Simulation summary

Calculations on layered hexagonal (held flat) Al0.75Sc0.25N with Hf on 4.17% of the cation sites and C on 4.17% of the anion sites (stress-free, one quasi-random Al34Sc12Hf2C2N46 cell) with HSE06 on r2SCAN+rVV10 geometries (remark: not checked against measurements) yield an energy difference from the wurtzite phase, E − E$_{wurtzite}$ of 100.1 meV per formula unit. With DD-PBE0 on HSE06 geometries, we obtain for Ta on Hf's site in HfO2 in Pca21 (charge -1, spin 1, about C1 symmetry, nucleus: O with 2 Hf at 2.01 to 2.07 Å and 1 Ta at 2.18 Å, 2.18 Å from the atom with the most spin) (remark: the electron may be partly the host's own) a ¹⁷O isotropic hyperfine coupling constant of 0.68 MHz, a ¹⁷O anisotropic HFCC A$_{aniso}$ (A∥ = A$_{iso}$ + 2A_aniso) of 1.40 MHz, a ¹⁷O NQCC of 1.90 MHz and a Voronoi spin population of the atom of 0.070 electrons.